Simulation summary

Compound	Space group	Case	Functional	Remark	Mean electron mass [m_e]
Cd2 Mg1 Se4 Zn1	P1, No. 1	-	DFT (PBEsol)	-	0.10
C8H4N2	P21/c, No. 14	under 1.5 GPa	r²SCAN+D3(BJ)	-	1.56
NaFeAlH6	P312	-	TASK	-	1.13
C1 F2 Sc2	R-3m, No. 166	-	MGGAC	-	0.69
chlorothiazide (C7H6ClN3O4S2)	P1, No. 1	+1.5% (001) biaxial strain	r²SCAN+D3(BJ)	doubtful: two programs disagree under rVV10	4.60
F3 H1 Li4	Pm-3m, No. 221	uniaxial [111] strain of +1.5%, laterally clamped	rSCAN	-	1.21
TeAsBr	C2/m	-	DFT-LDA	-	0.22
Al2 Ca2 Se5	P-3m1, No. 164	-	MN12-SX	-	0.24
Cl6 Ga1 Sc1	C2, No. 5	-	DFT (r2SCAN)	doubtful	1.56
aluminum oxybromide (AlOBr)	Pmmn, No. 59	-	rev-vdW-DF2	-	0.31
Cs2MgSi	Cmcm	-	DFT (r2SCAN)	-	0.27
Ga2STe2	Imm2	-	r²SCAN+D3(BJ)	-	0.31
As1 Mg1 P1	Pna21, No. 33	-	DFT (PBEsol)	-	0.48
Mg5 Se3 Te3 Zn1	P3m1, No. 156	+0.75% (11-20) biaxial strain	DFT (PBEsol)	-	0.17
C7H8O2Te	P-1, No. 2	-	rVV10	-	2.18
carbon diselenide (CSe2)	Cmce, No. 64	-	DFT (r2SCAN)	doubtful	1.62
Na2MgGeS4	I-42m	-	DFT (PBEsol)	-	0.56
Ag1 Cl2 F4 Fr1 Sn1	C2, No. 5	+1.6% (001) biaxial strain	DFT (r2SCAN)	-	0.61
C32H34N2O2S2	P-1	at 4.5 GPa	PBEsol+D3(BJ)	doubtful	1.23
thiourea (CH4N2S)	Pnma, No. 62	-	SG4	-	1.42
Hg1 Li2 S2 Se2 Si1	Aem2, No. 39	-	DFT (r2SCAN)	-	0.33
C5H4N2O3S2	P-1	-3.6% biaxial strain in the (001) plane, other dimensions held	HSE06+D3(BJ)	-	2.07
Bi1 P1 S1 Sr4	I4mm, No. 107	under 2 GPa	v2-sregTM	doubtful	0.14
CH3F	P21/c	at 4 GPa	TASK	doubtful: the cells may differ in a second way, such as a distortion that only some of them made, so their differences needn't come from the stated change	1.11
BaMgF4	Cmcm	+3% uniaxial strain along [010]	DFT (PBEsol)	-	0.51
Br1 Cs1 F2	R-3m, No. 166	keeping the CsClF2 lattice	hybrid DFT (HSE06)	doubtful: it relaxed to a cell whose proportions differ from the given one's by over 8%	1.05
H16 O4 P2 Sn6	P-1, No. 2	+1.5% (100) biaxial strain	r²SCAN+D3(BJ)	-	0.59
Li2GeS3	Imm2	-	DFT (PBEsol)	-	0.42
Cs1 Ir1 S2	R3m, No. 160	-	DFT (PBEsol)	-	0.48
Mg8 Se1 Te7	Fmm2, No. 42	-0.75% (100) biaxial strain	DFT (r2SCAN)	-	0.23
O4 Si1 Sn1	P312, No. 149	+3% (0001) biaxial strain	mBJ	-	0.89
C14H9I	Pnma	at 3 GPa	vdW-DF2	-	1.56